1. Ru1 Si1 Ti1 (Pnma), point defect Sb_Si, 12.5% Sb substitution: DFT-r2SCAN a-axis length 6.159 Å, unit-cell parameter b 3.974 Å, c lattice constant 7.255 Å, average distance from the impurity site to the 9 nearest atoms 2.740 Å, per-atom volume change ΔV/V0 2.608 %
2. Pb2 S1 Se1 (Pm): DFT-PBEsol a-axis length 6.020 Å, unit-cell parameter b 6.019 Å, c lattice constant 9.473 Å
3. Rb2VBr6 (Fm-3m): DFT-PBEsol a-axis length 10.30 Å
4. Ti6Ir7Al16 (Fm-3m), Au substituting for Ir (site 1 of 2), 1 in 7: DFT-r2SCAN a-axis length 12.13 Å, average distance from the impurity site to the 8 nearest atoms 2.595 Å, per-atom volume change ΔV/V0 1.188 %
5. C1 Cr3 N6 W4 (P3m1), vanadium on the tungsten site (site 3 of 4), 8.33% V substitution: DFT-PBEsol (remark: doubtful) a-axis length 2.792 Å, c lattice constant 19.02 Å, average distance from the impurity site to the 6 nearest atoms 2.120 Å, per-atom volume change ΔV/V0 -0.595 %
6. As2 B4 P1 Sb1 (Pmm2), point defect S_P, substitution level 1/8: DFT-r2SCAN a-axis length 3.431 Å, unit-cell parameter b 3.423 Å, c lattice constant 9.666 Å, average distance from the impurity site to the 4 nearest atoms 2.075 Å, per-atom volume change ΔV/V0 0.109 %
7. As1 In3 P1 Sb1 (P4̄m2): DFT-r2SCAN a-axis length 4.381 Å, c lattice constant 18.53 Å
8. Cu3 Mg4 Rh1 (P4/mmm): DFT-r2SCAN a-axis length 4.392 Å, c lattice constant 6.231 Å
9. B2 Hf1 Ni2 (I4/mmm): DFT-r2SCAN a-axis length 3.406 Å, c lattice constant 8.701 Å, density 10.45 g/cc, average distance from each atom to its closest neighbor 2.073 Å, minimum nearest-neighbour distance 1.762 Å
10. SnSi13 (I-4m2): DFT-r2SCAN a-axis length 3.898 Å, c lattice constant 38.72 Å
11. As2 In4 N1 Sb1 (Cm): DFT-r2SCAN a-axis length 7.251 Å, unit-cell parameter b 4.181 Å, c lattice constant 14.01 Å, density 5.823 g/cc, average distance from each atom to its closest neighbor 2.497 Å, average bond length from Sb to its 4 closest atoms 2.781 Å
12. Ta2Te3, sheet: DFT-r2SCAN a-axis length 3.573 Å, unit-cell parameter b 10.34 Å, thickness excluding van der Waals radii 4.092 Å
13. Al1 Hf2 Mn8 Nb1 (P3m1): DFT-PBEsol a-axis length 4.757 Å, c lattice constant 7.873 Å
14. Au2 Nb1 (P6/mmm), point defect Sb_Nb, 16.7% Sb substitution: DFT-r2SCAN a-axis length 4.705 Å, c lattice constant 2.772 Å, average distance from the impurity site to the 14 nearest atoms 3.050 Å, per-atom volume change ΔV/V0 2.816 %
15. Al3 Ca2 Pd1 (R3̄m), point defect In_Al, substitution level 1/12: DFT-r2SCAN a-axis length 5.580 Å, c lattice constant 13.59 Å, average distance from the impurity site to the 6 nearest atoms 2.869 Å, per-atom volume change ΔV/V0 1.523 %
16. B1 Ga2 P3 (P3m1): DFT-r2SCAN a-axis length 3.648 Å, c lattice constant 18.07 Å
17. 2H-ScCuO2 (P63/mmc), W substituting for Sc, 1 in 8: DFT-r2SCAN a-axis length 3.220 Å, c lattice constant 11.43 Å, average distance from the impurity site to the 6 nearest atoms 2.133 Å, per-atom volume change ΔV/V0 -0.019 %
18. Cu3 S4 Sb1 (Pmn2₁), point defect Ti_Sb, substitution level 1/4: DFT-r2SCAN a-axis length 7.500 Å, unit-cell parameter b 6.504 Å, c lattice constant 6.255 Å, average distance from the impurity site to the 4 nearest atoms 2.303 Å, per-atom volume change ΔV/V0 -1.435 %
19. Fe3Pt2Pd3 (P-4m2), Zn substituting for Pt (next to 4 Fe and 8 Pd), 25% Zn: DFT-PBEsol a-axis length 3.770 Å, c lattice constant 7.651 Å, average distance from the impurity site to the 12 nearest atoms 2.691 Å, per-atom volume change ΔV/V0 -0.829 %
20. Ca3 N3 V1 (Cmcm), point defect Cr_V, substitution level 1/4: DFT-HSE06 a-axis length 8.478 Å, unit-cell parameter b 10.29 Å, c lattice constant 5.039 Å, average distance from the impurity site to the 3 nearest atoms 1.783 Å, per-atom volume change ΔV/V0 -0.520 %
21. zincblende GaP, point defect W_Ga, substitution level 1/16: DFT-r2SCAN a-axis length 5.458 Å, average distance from the impurity site to the 4 nearest atoms 2.343 Å, per-atom volume change ΔV/V0 0.383 %
22. Co2 Rh1 Ta1 (P4/mmm), point defect Ni_Rh, 12.5% Ni substitution: DFT-r2SCAN a-axis length 3.713 Å, c lattice constant 3.650 Å, average distance from the impurity site to the 12 nearest atoms 2.581 Å, per-atom volume change ΔV/V0 -0.870 %
23. F6 Ni2 Sr1 (P3̄1m), point defect Cu_Ni, substitution level 1/6: DFT-r2SCAN a-axis length 5.253 Å, c lattice constant 5.241 Å, average distance from the impurity site to the 6 nearest atoms 2.030 Å, per-atom volume change ΔV/V0 0.305 %
24. Al1 P3 Si1 (Pnma), point defect As_P (2-fold site), substitution level 1/24: DFT-HSE06 a-axis length 5.875 Å, unit-cell parameter b 9.875 Å, c lattice constant 6.105 Å, average distance from the impurity site to the 2 nearest atoms 2.348 Å, per-atom volume change ΔV/V0 0.472 %